Calculated properties

compound & theory & remark & thermochemical threshold at 0 K [eV] \\
\hline
gas-phase dissociative electron attachment e⁻ + AlMe2(AsH3) → AlMe(AsH3) + CH3⁻ & B2GP-PLYP-D3(BJ)//ωB97X-D3(BJ) & not checked against measurements & 2.10 \\
reaction MoO(NH$_2$)(g) + e⁻ → Mo(NH$_2$)⁻(g) + O(g) & r2SCAN-D4//ωB97X-D3(BJ) & not checked against measurements & 6.23 \\
gas-phase dissociative electron attachment e⁻ + ZnMe(OMe) → ZnMe + OCH3⁻ & PBE0-D3(BJ)//ωB97X-D3(BJ) & not checked against measurements & 2.12 \\
gas-phase dissociative electron attachment e⁻ + Se(NH2)(NEtMe) → Se(NEtMe)⁻ + NH2 & r2SCAN-D4//ωB97X-D3(BJ) & not checked against measurements & 0.62 \\
reaction MoOF$_2$(g) + e⁻ → MoF$_2$⁻(g) + O(g) & CCSD(T)//ωB97X-D3(BJ) & not checked against measurements; some of this molecule's thresholds have a large triples correction; a ground state's spin is unsure & 5.44 \\
electron-attachment-induced cleavage of vapor-phase SiF(NH$_2$)$_3$ into neutral Si(NH$_2$)$_3$ and the atomic fluorine anion & PBE0-D3(BJ)//ωB97X-D3(BJ) & not checked against measurements & 3.55 \\
gas-phase electron-impact dissociative ionization e + AlH$_2$(OH) → AlH(OH)⁺ + H + 2e & PBE0-D3(BJ)//ωB97X-D3(BJ) & not checked against measurements & 10.57 \\
gas-phase dissociative electron attachment e⁻ + VO(OMe) → VO + OCH3⁻ & r2SCAN-D4//ωB97X-D3(BJ) & not checked against measurements & 2.28 \\